harmonic transition-state theory on r²SCAN+rVV10//rev-vdW-DF2 gives the reaction Ru(C6H6)(chd)* → Ru(cyclo[CH2CHCHCHCHCH])(C6H6)* + H* on Ru(0001) precovered with 3.8 NH per nm² (1.59 nm² cell, chd: 1,3-cyclohexadiene) (remark: the same calculation in rev-vdW-DF2 missed its lab check on clean surfaces' barriers; may be too fast, as any rise to the separated fragments isn't counted) a log10 kf(200 °C) in s⁻¹ of -0.1, a log10 kf(300 °C) in s⁻¹ of 2.1 and a log10 kf(400 °C) in s⁻¹ of 3.7.